Simulation summary

With r²SCAN, we obtain for Gd4Mo4O11 (space group Pbam) a shear modulus of 72 GPa and a Young's modulus E of 191 GPa.

With a fit to the RPA's screening (on r2SCAN's bands), we obtain for Cs2LiAl3F12 (space group R-3m) an inverse screening length of 1.43 Å⁻¹.

Calculations on manganese mononitride (space group F-43m) (gap: HSE06, wavelength: 193, period: 100, width: 30, height: 150) with r2SCAN, with independent particles yield a film refractive index at 193 nm of 1.79 and an Im(ñ) of the film at 193 nm of 1.63.

Calculations on MgGaAlTe4 (space group I-4) with r²SCAN yield a magnetic moment per atom of 0.00 Bohr magnetons per atom.

With DD-r2SCANH with spin-orbit coupling, we obtain for ordered ZnTe0.25S0.75 (space group R3m) a calculated energy gap of 1.33 eV.

Calculations on BaPdBi (space group Pnma) with r²SCAN yield a bulk modulus B of 48 GPa.

Calculations on Cu6MnTaSe8 (space group F-43m) with HSE06 yield a cell volume per atom of 23.4 A^3/atom.

Calculations on gadolinium hafnate (space group Fd-3m) with Boltzmann equation in r2SCAN yield a mean relative spectral width of the phonon modes at 300 K from Boltzmann transport theory at the r²SCAN level of 11.05 %.